crystal & symmetry & case & functional & remark & volume [Å³ per atom] \\
\hline
Ta3Ni4 & I4/mmm & - & MACE-MPA-0 (machine-learned potential) & - & 14.0 \\
NiAuIn & Imma & +0.8% uniaxial strain along [010] & SevenNet-0 (machine-learned potential) & doubtful: it relaxed to a cell whose proportions differ from the given one's by over 8% & 18.5 \\
Sr2Au2Bi & Cmmm & - & r²SCAN & - & 28.5 \\
Ga$_4$V$_5$ & I4/mmm, #139 & (001) in-plane biaxial strain of +1.5% & MACE-MPA-0 (machine-learned potential) & - & 14.3 \\
Nb$_6$GaSn & Pm$\bar{3}$, cubic & - & PBEsol & - & 17.4 \\
Pb$_2$Sn$_4$STe$_5$ & P3m1, #156 & - & r²SCAN & - & 31.8 \\
Ti3Pt3GeSi2 & Imm2 & - & TPSS & - & 17.1 \\
Sn$_3$Ge$_{12}$Si & R3m, #160 & (0001) in-plane biaxial strain of +0.8% & r²SCAN & - & 25.2 \\